Simulation summary

compound; space group; case; theory; result
CuGa0.25Al0.75S2; I-42d, #122; random solid solution; r2SCAN; "mean nearest neighbour distances (Al–S) 2.27 Å; mean nearest neighbour distances (Ga–S) 2.29 Å"
SiS0.222Se1.778; Ibam; random alloy; r²SCAN+rVV10; "mean nearest neighbour distances (Si–S) 2.14 Å; mean nearest neighbour distances (Si–Se) 2.28 Å"
Cd0.1Zn0.9SnAs2; I-42d; random alloy; r²SCAN+rVV10; "mean nearest neighbour distances (Cd–As) 2.61 Å; mean nearest neighbour distances (Zn–As) 2.46 Å"
Sr2V0.25Sn0.75O4; I4/mmm, #139; random solid solution; r²SCAN+U; "mean nearest neighbour distances (V–O) 1.95 Å; mean nearest neighbour distances (Sn–O) 2.05 Å"